compound	space group	method	calculated band gap [eV]
SrMo(PO$_{4}$)$_{2}$	P-1	HSE06 hybrid DFT	2.48
H$_{2}$ICl$_{2}$	C2/c	HSE06 hybrid DFT	0.00